Relaxed structures from a DFT study of Al on C's site next to a vacancy of C in C (Fd-3m)

They can include metastable forms, forms that only their symmetry keeps from distorting, and reference structures, such as a clean host or a free molecule. Many lattices were held, and may come from another functional. Learned potentials proposed many of the starting structures, and made any amorphous part.

A supercell with the defect (1 Al and 214 C atoms, charge +1), relaxed in r2SCAN:
215
Lattice="0 0 10.6793 0 -10.6793 0 10.6793 0 0" pbc="T T T"
Al 2.669 -4.45 0
C 0.443 -10.229 0.444
C 4.005 -10.234 0.447
C 7.566 -10.233 0.448
C 2.229 -8.451 0.441
C 5.796 -8.465 0.445
C 9.347 -8.452 0.443
C 0.464 -6.654 0.426
C 4.031 -6.692 0.445
C 7.571 -6.677 0.444
C 9.346 -4.89 0.441
C 0.427 -3.089 0.441
C 7.564 -3.115 0.447
C 2.221 -1.327 0.449
C 9.334 -1.325 0.444
C 5.793 -4.899 0.45
C 4.058 -3.065 0.543
C 5.789 -1.331 0.455
C 3.117 -9.344 1.335
C 6.682 -9.347 1.337
C 10.238 -9.337 1.333
C 1.348 -7.552 1.321
C 4.916 -7.586 1.341
C 8.462 -7.561 1.332
C 6.682 -5.787 1.338
C 10.246 -5.771 1.321
C 8.455 -4.002 1.335
C 6.678 -2.224 1.34
C 10.214 -2.205 1.341
C 1.333 -0.439 1.337
C 4.896 -0.442 1.341
C 8.452 -0.438 1.336
C 3.213 -5.834 1.388
C 4.915 -4.006 1.361
C 1.284 -3.906 1.386
C 3.115 -2.207 1.36
C 2.226 -10.229 2.227
C 5.79 -10.231 2.229
C 9.346 -10.228 2.225
C 4.011 -8.457 2.226
C 7.571 -8.453 2.225
C 0.453 -8.442 2.217
C 2.243 -6.654 2.206
C 5.794 -6.678 2.228
C 9.356 -6.667 2.218
C 0.463 -4.874 2.207
C 4.031 -4.893 2.245
C 7.571 -4.894 2.227
C 2.228 -3.089 2.243
C 5.806 -3.107 2.246
C 9.341 -3.109 2.226
C 0.442 -1.327 2.228
C 4.012 -1.313 2.246
C 7.567 -1.33 2.229
C 1.337 -9.337 3.111
C 4.899 -9.347 3.12
C 8.458 -9.341 3.114
C 3.125 -7.569 3.119
C 6.683 -7.567 3.117
C 10.242 -7.557 3.107
C 1.349 -5.771 3.103
C 4.916 -5.792 3.135
C 8.462 -5.783 3.112
C 3.12 -4 3.123
C 6.685 -4.006 3.126
C 10.231 -3.995 3.118
C 1.329 -2.205 3.135
C 4.898 -2.221 3.124
C 8.452 -2.221 3.119
C 3.115 -0.435 3.125
C 6.676 -0.445 3.118
C 10.233 -0.437 3.116
C 0.445 -10.228 4.003
C 4.007 -10.231 4.012
C 7.566 -10.232 4.006
C 2.227 -8.452 4.002
C 5.789 -8.455 4.005
C 9.349 -8.45 4
C 0.452 -6.667 3.993
C 4.011 -6.675 4.008
C 7.571 -6.674 4.003
C 2.229 -4.891 4.003
C 5.796 -4.893 4.015
C 9.347 -4.891 4.002
C 0.444 -3.109 4.007
C 4.008 -3.112 4.012
C 7.568 -3.111 4.012
C 2.225 -1.325 4.015
C 5.787 -1.332 4.014
C 9.344 -1.331 4.005
C 3.118 -9.345 4.896
C 6.676 -9.347 4.896
C 10.235 -9.342 4.891
C 1.337 -7.561 4.887
C 4.899 -7.569 4.897
C 8.458 -7.565 4.891
C 3.117 -5.785 4.894
C 6.682 -5.788 4.897
C 10.237 -5.783 4.887
C 1.335 -4.002 4.894
C 4.897 -4.005 4.9
C 8.454 -4.005 4.895
C 3.115 -2.223 4.9
C 6.673 -2.225 4.901
C 10.23 -2.221 4.897
C 1.333 -0.439 4.897
C 4.895 -0.447 4.901
C 8.453 -0.444 4.896
C 2.222 -10.234 5.783
C 5.784 -10.237 5.788
C 9.343 -10.232 5.783
C 0.445 -8.453 5.778
C 4.007 -8.461 5.782
C 7.566 -8.455 5.783
C 2.225 -6.677 5.778
C 5.789 -6.678 5.782
C 9.346 -6.674 5.778
C 0.443 -4.894 5.778
C 4.005 -4.897 5.785
C 7.565 -4.895 5.784
C 2.222 -3.115 5.785
C 5.782 -3.117 5.792
C 9.337 -3.112 5.781
C 0.441 -1.33 5.782
C 4.003 -1.338 5.792
C 7.561 -1.334 5.788
C 4.895 -9.351 6.676
C 1.333 -9.348 6.667
C 8.453 -9.347 6.673
C 3.115 -7.575 6.664
C 6.675 -7.568 6.674
C 10.232 -7.567 6.665
C 1.332 -5.787 6.667
C 4.896 -5.79 6.671
C 8.451 -5.788 6.667
C 3.111 -4.009 6.676
C 6.672 -4.008 6.677
C 10.223 -4.006 6.664
C 1.329 -2.224 6.671
C 4.888 -2.232 6.686
C 8.448 -2.225 6.676
C 3.113 -0.448 6.677
C 6.67 -0.449 6.678
C 10.231 -0.445 6.673
C 4.011 -6.694 7.544
C 0.424 -3.107 7.543
C 0.44 -10.231 7.559
C 4.003 -10.241 7.567
C 7.561 -10.237 7.565
C 2.225 -8.464 7.553
C 5.787 -8.462 7.562
C 9.344 -8.455 7.56
C 0.441 -6.678 7.555
C 7.567 -6.678 7.56
C 2.219 -4.899 7.556
C 5.788 -4.904 7.561
C 9.334 -4.894 7.553
C 3.991 -3.129 7.576
C 7.557 -3.117 7.567
C 2.214 -1.331 7.56
C 5.778 -1.342 7.571
C 9.336 -1.332 7.562
C 10.229 -9.347 8.449
C 1.328 -7.586 8.432
C 8.452 -7.569 8.45
C 3.111 -5.81 8.436
C 10.214 -5.792 8.433
C 1.309 -4.006 8.434
C 3.114 -9.35 8.452
C 6.673 -9.351 8.454
C 4.898 -7.573 8.451
C 6.678 -5.79 8.453
C 4.877 -4.025 8.472
C 8.448 -4.005 8.452
C 3.096 -2.246 8.473
C 6.663 -2.232 8.461
C 10.225 -2.221 8.451
C 4.887 -0.457 8.462
C 1.329 -0.442 8.453
C 8.448 -0.447 8.454
C 2.223 -10.234 9.344
C 5.782 -10.241 9.346
C 9.337 -10.231 9.342
C 0.444 -8.457 9.338
C 4.007 -8.461 9.342
C 7.567 -8.461 9.342
C 2.224 -6.692 9.319
C 5.805 -6.695 9.338
C 9.341 -6.675 9.338
C 4.055 -4.993 9.293
C 0.425 -4.893 9.318
C 7.564 -4.897 9.344
C 2.127 -3.065 9.291
C 9.337 -3.112 9.341
C 0.423 -1.313 9.337
C 7.557 -1.338 9.346
C 5.773 -3.129 9.358
C 3.992 -1.347 9.357
C 1.282 -5.835 10.136
C 4.897 -9.35 10.235
C 1.335 -9.344 10.232
C 8.453 -9.345 10.231
C 3.119 -7.572 10.23
C 6.685 -7.575 10.234
C 10.23 -7.569 10.223
C 4.913 -5.81 10.238
C 8.455 -5.785 10.232
C 6.673 -4.009 10.238
C 10.226 -4 10.228
C 1.309 -2.207 10.234
C 8.449 -2.223 10.234
C 3.111 -0.448 10.238
C 6.672 -0.448 10.236
C 10.223 -0.435 10.234
C 4.876 -2.246 10.252
